First-principles data

1. (100)-oriented Sc$_3$RuZn$_2$ surface (P4/mmm, no. 123), terminated by half a plane of Sc over RuZn$_2$: r²SCAN tensile surface stress averaged over directions 1.9 N/m